formula, system, functional, remark, initial-state Zn 1s binding-energy shift (relative to its element's mean in the defect-free film) [eV], initial-state Zn 1s binding-energy shift (relative to the same atom without the defect) [eV]
low-density a-InGaZnO4 (ρ = 5.24 g/cm³), "Zn atom (bonded to 4 O and 1 H; to 5 O without the defect; 2.02 Å from the defect) at an O vacancy holding two H (charge +2; as one H on metal and a hydroxyl; the missing O was bonded to 2 In and 2 Zn; nearest metals Zn at 1.9 Å, Zn at 2.0 Å, In at 2.3 Å, In at 2.7 Å and Ga at 3.5 Å)", DFT-r2SCAN, "not checked against measurements; a learned potential made the glass; without the cell's charged background, about 0.2 eV higher per unit of positive charge; with the core hole its sign may differ", 0.44, 0.40